Calculated properties

| formula | theory | remark | harmonic free energy of adsorption at 10 Pa and 200 °C [eV] | harmonic free energy of adsorption at 10 Pa and 300 °C [eV] | harmonic free energy of adsorption at 10 Pa and 400 °C [eV] |
|---|---|---|---|---|---|
| CH3CH(CH3)NC(CH3)NC(CH3)CH3(ads) on NiAl(100) with Al termination | optB88-vdW//rev-vdW-DF2 | the same calculation in rev-vdW-DF2 missed its lab check on binding energies | -2.10 | -1.77 | -1.45 |
| Al(CH3)2F/RuAl(110) with mixed Al/Ru termination | r²SCAN+rVV10//rev-vdW-DF2 | the same calculation in rev-vdW-DF2 missed its lab check on binding energies; some starts fell apart, so it may be short-lived; the slab's lower magnetic state isn't used | -0.71 | -0.43 | -0.15 |